Simulation summary

- zinc-blende GaAs [F-43m], N on As's site next to a vacancy of As, in its lowest form at each charge: HSE relaxation volume for q = -1, E_F at the VBM -53.1 Å³, Ω_rel for q = -1 with E_F at the conduction-band minimum -72.0 Å³, lowest (most negative or least positive) strain derivative of the formation energy among defect orientations, (001) biaxial tension, charge state -1, Fermi level at the valence band maximum 174 meV/%, largest (most positive) strain derivative of the formation energy among defect orientations, (001) biaxial tension, charge state -1, Fermi level at the valence band maximum 453 meV/%, minimum ∂E_form/∂ε over orientations, uniaxial tension along [110] with lateral relaxation, charge state -1, Fermi level at E_v 72 meV/%, upper limit over orientations of the formation energy vs. tensile strain slope, uniaxial stress along [110], charge -1, Fermi energy at the valence band edge 222 meV/%